- CaFAt, lutetium substitutional on calcium (LuCa) in a sheet, 1 out of 8: HISS (remark: doubtful) ionization potential (IP) 2.84 eV
- HgInPSe(11-20) in R3m, No. 160, 12.6 Å thick layer: r2SCAN meta-GGA ionization potential (IP) 5.56 eV
- ScAg2InO4 in P-3m1, (11-20) surface, 8.1 Å film: r2SCAN meta-GGA ionization potential (IP) 5.04 eV
- Pb2SnSSe2 in P-3m1, (11-20) surface, 8.5 Å film: SG4 ionization potential (IP) 4.19 eV
- RbNaHg$_2$Br$_6$(11-20) in R-3, No. 148, 14.2 Å thick layer: GGA-PBEsol (remark: doubtful: the cells may differ in a second way, such as a distortion that only some of them made, so their differences needn't come from the stated change) ionization potential (IP) 6.80 eV
- Sb$_2$Te$_5$, neutral antimony on the tellurium site (SbTe) (4-fold site) in a sheet, 35-atom simulation cell: SOGGA ionization potential (IP) 4.92 eV
- Ag$_3$AuSe$_2$(10-10) in R32, No. 155, 4.2 Å thick layer: HSE06 hybrid DFT ionization potential (IP) 5.73 eV
- K6AsBi in P-6m2, (11-20) surface, 14.9 Å film: HISS ionization potential (IP) 2.79 eV